- gallium arsenide, vanadium substitutional on gallium: DD-RSH-CAM distance from the V atom to its nearest neighbour, As (charge 0) 2.46 Å, displacement of the V atom from the lattice site (charge 0) 0.09 Å, distance from the V atom to its nearest neighbour, As (charge -1) 2.50 Å, displacement of the V atom from the lattice site (charge -1) 0.11 Å
- zinc-blende InAs in F-43m, vanadium (V, which isn't a vacancy) on In's site: DD-RSH-CAM distance from the V atom to its nearest neighbour, As (charge 0) 2.51 Å, displacement of the V atom from the lattice site (charge 0) 0.08 Å